Computed values

C occupying one O site near the interface between (001)-oriented bixbyite In2O3 and an amorphous Al2O3 overlayer (0.4 Å into the amorphous Al2O3 from interface 1) was studied in HSE06 (remark: one site in one model; a metastable level; this method missed its lab check), where its -1/-2 transition level above the VBM of bixbyite In2O3 equals 2.37 eV.